Calculated properties

With WC, we obtain for Hg$_{3}$La$_{2}$Ba (space group P4/mmm, no. 123) a volume per atom of 29.0 Å3/atom.